Simulation summary

compound; symmetry; functional; result
orthorhombic Sc6Ru5Zn; Immm; r2SCAN; "unscreened plasma energy of free electrons 4.81 eV; least unscreened plasma energy over polarisations 4.72 eV; lowest plasmon 11.55 eV; sunlight absorbed by an opaque piece 42 %; daylight through a 10 nm film 33 %; width of hyperbolic range 0.00 eV"
orthorhombic BaGd2S4; Pnma; r²SCAN+rVV10; "mean Bader charge (Ba) 1.48 e; mean Bader charge (Gd) 1.94 e; mean Bader charge (S) -1.34 e"
orthorhombic Sc6RhAu5; Cmmm; r2SCAN; formation energy -0.87 eV/atom
orthorhombic Gd2Ni2Al; Immm; r2SCAN; "log moment slope with log volume 0.10; hydrostatic bulk modulus 90.4 GPa"